| Crystal | Space group | Functional | Result |
|---|---|---|---|
| RhMnNb6 | Pm-3 | r2SCAN | bulk elastic modulus 183 GPa |
| MnCa5Cl12 | C2/m | r2SCAN with spin–orbit coupling | magnetic anisotropy constant K 0.00 MJ/m³; magnetocrystalline energy 0.00 meV per magnetic atom; magnetic polarization J (spin only) 0.12 T |
| Ag2CsPSe4 | I222 | r2SCAN+rVV10 | distance to the convex hull 41 meV/atom; E_coh per atom 3.14 eV/atom; crystal density 5.06 g/cm³ |
| La3Ge5 | P-62c | r2SCAN | average La Bader charge 1.42 e; average Ge Bader charge -0.85 e |